Simulation summary

According to HSE12, a neutral Cr vacancy in KCrO2 (space group P63/mmc) (32-atom cell) (remark: not the ground state; doubtful) has a calculated largest energy gap near the Fermi level of 0.927 eV.
According to PBEsol+DMFT, Zn at the Cu position (Zn_Cu) in copper cobalt germanium sulfide (Cu₂CoGeS₄) (space group I-42m) (1 in every 8 substituted) (remark: not the ground state) has a maximum dynamically screened moment of a d shell in the paramagnetic state of 2.779 μ_B and an instantaneous d-shell moment (maximum over sites) of 2.836 μ_B.